When a regular Hf-O bond near the interface of orthorhombic HfO2(100) on amorphous SiO2 (0.6 Å into the orthorhombic HfO2 from interface 1, total charge 0, reaction: Hf-O + H2 → Hf-H + H-O) is calculated with r2SCAN+rVV10 (remark: one path at one site in one model; not checked against measurements), the energy of the initial state with respect to the neutral site plus free H$_2$ is -0.02 eV, the relative energy of the transition state (zero: separated neutral site and H$_2$ gas molecule) is 1.68 eV and the relative energy of the final state (zero: separated neutral site and H$_2$ gas molecule) is 0.88 eV.
When the reaction SiH3N(CH3)2* → SiH2N(CH3)2* + H* on Si-terminated NbSi2(10-12) precovered with 3.9 N(CH3)2 per nm² (1.53 nm² cell) is calculated with harmonic transition-state theory on rev-vdW-DF2 (remark: this method missed its lab check on clean surfaces' barriers; the layer rearranges into a higher form than its reference, and a lower one may exist; getting through the layer probably has a higher barrier; no saddle, as the path falls straight to the products; may be too fast, as any rise to the separated fragments isn't counted), the log10(s$_r$) at 300 °C, with s$_r$ the reactive sticking coefficient without blocking by the layer is -2.5.
When a near-interface Ge dangling bond with three Ge back-bonds at GeO$_2$/Ge(001) (1.5 Å into the Ge from interface 2, total charge -1, reaction: Ge-H → H in one of that atom's back bonds) is calculated with HSE06 + transition-state theory with a kT/h prefactor (remark: one path at one site in one model; not checked against measurements), the zero-point-corrected log10 of the reverse reaction rate in s⁻¹ at 125 °C is 8.7 and the zero-point-corrected log10 of the reverse reaction rate in s⁻¹ at 400 °C is 10.6.
When the added Zr atom (originally bonded to 6 F) carrying 3 NMe2 (the surface has 3 F fewer) on β-ZrF$_4$(100) with one added ZrF$_4$ unit (1.54 nm² cell) is calculated with r2SCAN+rVV10, the Bader charge of the Zr atom is 2.57 e, the total ligand charge from Bader analysis is -1.41 e, the Zr atom outward displacement is 0.63 angstrom, the d$_{min}$(Zr–surface) is 2.21 angstrom and the number of bonds anchoring the zirconium atom to the surface that remain is 3.
We ran r2SCAN ΔSCF on HSE06 geometries on an O atom (bonded to 2 Si at 1.64 to 1.65 Å with an angle of 127°; 2.8 Å from the defect's centre; 1.9 Å into the amorphous SiO2 from the interface) at a Si dangling bond (backed by three Si) with added OH (charge 0; 0.1 Å into the Si from the interface) in a stack of N-incorporated SiO$_2$ on Si(001) (remark: atoms' shifts narrowly missed their lab check; one small model of the interface) and found that its defect-induced shift in the O 1s binding energy of the same atom is 0.33 eV.
We ran HSE06 on r2SCAN geometries on an O atom (bonded to 2 In and 1 Ga; 3.81 Å from the defect) at an O vacancy with one H 2.2 Å away (charge -1; as H on metal; the missing O was bonded to 1 Ga and 2 Zn; the metals nearest to the vacant site are Zn at 1.6 Å, Ga at 1.7 Å, Zn at 1.7 Å, Zn at 2.7 Å and Zn at 3.3 Å) in amorphous InGaZnO$_4$ (remark: such values missed their lab check; a learned potential made the glass; it may ionize in a larger cell; metals trap two of the electrons, and in HSE06 such forms are almost never as stable as charge +1) and found that its C_Q(¹⁷O) is 5.11 MHz.
We ran HSE06-D3(BJ)//r2SCAN+rVV10 on the reaction H* + H* → H2(g) (recombinative desorption) at neighbouring atoms of two dimers in one row (Ge-H and Ge-H) on otherwise clean Ge(001)-(2×1) with the first atom dimerised to one Ga atom (2.56 nm² cell) (remark: r2SCAN+rVV10 missed its lab check on barriers) and found that its forward activation energy is 1.69 eV and its reverse activation barrier measured from the adsorbed final state is 0.37 eV.
We ran rev-vdW-DF2 on an adlayer of atomic Ni on Ni/Si-terminated NiSi(010) (axes b < a < c) (1.16 nm² cell) (remark: the surface itself rearranges) and found that its surface work function at 3.5 adsorbates/nm² is 5.06 eV, its mean net charge per adsorbate from Bader analysis, coverage 3.5 per nm² is -0.30 e, its surface work function at 6.9 adsorbates/nm² is 4.93 eV and its mean net charge per adsorbate from Bader analysis, coverage 6.9 per nm² is -0.25 e.